Simulation summary

| Formula | Space group | Method | Result |
|---|---|---|---|
| Co6Ge2P | P-62m | r²SCAN | interband ε2 (0.5 eV) 22; interband ε2 (0.75 eV) 38; interband ε2 (1 eV) 44; interband ε2 (1.25 eV) 42; interband ε2 (1.5 eV) 37; interband ε2 (2 eV) 23 |
| Ga3InSr4 | Pmm2 | r²SCAN | interband ε2 (0.5 eV) 25; interband ε2 (0.75 eV) 14; interband ε2 (1 eV) 18; interband ε2 (1.25 eV) 17; interband ε2 (1.5 eV) 18; interband ε2 (2 eV) 11 |
| NiMg2P | Amm2 | r²SCAN | interband ε2 (0.5 eV) 9.1; interband ε2 (0.75 eV) 41; interband ε2 (1 eV) 39; interband ε2 (1.25 eV) 22; interband ε2 (1.5 eV) 17; interband ε2 (2 eV) 11 |
| Zn2Ba | C2/c | r²SCAN | interband ε2 (0.5 eV) 69; interband ε2 (0.75 eV) 54; interband ε2 (1 eV) 33; interband ε2 (1.25 eV) 20; interband ε2 (1.5 eV) 14; interband ε2 (2 eV) 17 |
| Mg2HfTaN4 | P2/m | r²SCAN | interband ε2 (0.5 eV) 1.2; interband ε2 (0.75 eV) 0.28; interband ε2 (1 eV) 0.41; interband ε2 (1.25 eV) 2.6; interband ε2 (1.5 eV) 0.79; interband ε2 (2 eV) 0.15 |
| cobalt digermanide (CoGe2) | C2/m | r²SCAN | interband ε2 (3 eV) 23; interband ε2 (5 eV) 15 |
| TiHfAs2 | P-3m1 | r²SCAN | interband ε2 (3 eV) 13; interband ε2 (5 eV) 7.7 |
| NiCoFe6 | R-3m | r²SCAN | interband ε2 (3 eV) 13; interband ε2 (5 eV) 5.6 |